## tetragonal Hf2Ge (#140), Pt-on-Ge substitution (Pt(Ge)), 1 in 8
GGA-PBEsol results
length of lattice vector a: 6.546 Å
c lattice constant: 5.289 Å
⟨d⟩ from the doped site to its 10 NNs: 2.773 Å
change in cell volume per atom: 0.582 %

## cubic Nb (#229), As substitutional (As(Nb)), 12.5% As
r²SCAN results
length of lattice vector a: 3.270 Å
⟨d⟩ from the doped site to its 8 NNs: 2.832 Å
change in cell volume per atom: -2.880 %

## Rb2PdO2 (Immm)
HSE results
length of lattice vector a: 3.174 Å
b: 6.232 Å
c lattice constant: 9.099 Å
mass per unit volume: 5.708 g/cm3
⟨dNN⟩: 2.391 Å
closest atom–atom distance: 2.061 Å

## Sc2Zr3N4 (P-3m1), In substituting for Sc, 1 in 8
r²SCAN results
length of lattice vector a: 3.233 Å
c lattice constant: 13.14 Å
⟨d⟩ from the doped site to its 6 NNs: 2.318 Å
change in cell volume per atom: 0.614 %

## tetragonal TiAg3Zn12 (#123)
r²SCAN results
length of lattice vector a: 3.998 Å
c lattice constant: 14.80 Å

## monoclinic Cs2Tl3Cl5 (#12)
HSE results
length of lattice vector a: 16.82 Å
b: 4.686 Å
c lattice constant: 12.08 Å
mass per unit volume: 4.544 g/cm3
⟨dNN⟩: 3.220 Å
lattice angle β of the conventional cell: 125.8 degrees

## Ti2MoCu (P4/mmm), Mg substituting for Ti, 1 in 16
r²SCAN results
length of lattice vector a: 3.174 Å
c lattice constant: 6.011 Å
⟨d⟩ from the doped site to its 14 NNs: 2.906 Å
change in cell volume per atom: 0.428 %

## zinc-blende InP (#216), Fe-on-In substitution (Fe(In)), 1 in 16
r²SCAN results
length of lattice vector a: 5.875 Å
⟨d⟩ from the doped site to its 4 NNs: 2.369 Å
change in cell volume per atom: -1.627 %

## trigonal NbMoN (#156)
r²SCAN results
length of lattice vector a: 3.081 Å
c lattice constant: 4.729 Å

## tetragonal YAuCuSi2 (#119)
r²SCAN results
length of lattice vector a: 4.070 Å
c lattice constant: 10.23 Å
mass per unit volume: 7.952 g/cm3
⟨dNN⟩: 2.532 Å
closest atom–atom distance: 2.308 Å

## trigonal Sr2Cu3Al6 (#157)
r²SCAN results
length of lattice vector a: 7.782 Å
c lattice constant: 4.178 Å

## anti-CdI2-type Ti2O, N-on-O substitution (N(O)), 25% N
r²SCAN results
length of lattice vector a: 2.970 Å
c lattice constant: 4.775 Å
⟨d⟩ from the doped site to its 6 NNs: 2.096 Å
change in cell volume per atom: 0.381 %

## KFeFCl2 (P4/mmm), S substituting for F, 1 in 6
r²SCAN results
length of lattice vector a: 5.052 Å
c lattice constant: 4.035 Å
⟨d⟩ from the doped site to its 2 NNs: 2.146 Å
change in cell volume per atom: 2.556 %

## PtN2 (Pa-3), Be substituting for Pt, 1 in 8
r²SCAN results
length of lattice vector a: 4.804 Å
⟨d⟩ from the doped site to its 6 NNs: 2.026 Å
change in cell volume per atom: -1.534 %

## orthorhombic Ti4N3 (#65), Sn-on-Ti substitution (Sn(Ti)) (5-fold site), 1 in 16
r²SCAN results
length of lattice vector a: 6.044 Å
b: 8.392 Å
c lattice constant: 3.026 Å
⟨d⟩ from the doped site to its 5 NNs: 2.301 Å
change in cell volume per atom: 2.226 %

## B20 RuGe (#198), Sn-on-Ru substitution (Sn(Ru)), 1 in 16
r²SCAN results
length of lattice vector a: 4.890 Å
⟨d⟩ from the doped site to its 13 NNs: 2.855 Å
change in cell volume per atom: 2.235 %